{"compound": "tetragonal indium aluminum phosphide (InAlP2)", "space_group": "P-4m2", "system": "Ga-for-Al substitution", "method": "hybrid DFT (HSE06)", "single stable charge state of the dopant [e]": 0.00}